Formula	Symmetry	Theory	Result	experiment
Cs3MoO3	P-1	DFT-r2SCAN	computed minimum direct energy gap 0.38 eV	-
Ba1 O3 Pt1	P6₃/mmc	DFT-r2SCAN	heat of formation -1.70 eV/atom	-
K<sub>2</sub>TcCl<sub>6</sub>	P2<sub>1</sub>/c, No. 14	r²SCAN+rVV10	V/N 25.5 A^3/atom	-
cubic SrHfO3	Pm-3m	DFT-PBE	density 7.29 g/cm³; energy above the lowest-energy combination of other phases 40 meV/atom; atomisation energy per atom 6.77 eV/atom	SrHfO3 (perovskite): density 7.74 g/cm³ (from unit-cell volume)